GW (G0W0@r²SCAN) gives CuC3NH4I (P-1) a calculated smallest direct gap of 2.88 eV, a calculated E_gap with SO coupling of 2.62 eV and a calculated Eg^dir (with SOC) of 2.88 eV.
GW (G0W0@r²SCAN) predicts that half-Heusler RhScTe has a calculated smallest direct gap of 0.78 eV, a calculated E_gap with SO coupling of 0.71 eV and a calculated Eg^dir (with SOC) of 0.71 eV.
r²SCAN+SOC gives SrCrIrP2 (strontium chromium iridium phosphide) (I-4m2) a MAE per unit volume of -1.94 MJ/m³ and an E_MAE of -1.1 meV per magnetic atom.
r²SCAN predicts that the 197Au Mössbauer spectrum of Y3Pt7Au2 (R-3m) has a quadrupole splitting ΔEQ of Au of -2.57 mm/s, a Vzz at the Au nucleus of -24.2 ×10²¹ V/m² and an Au quadrupolar asymmetry parameter ηQ of 0.00.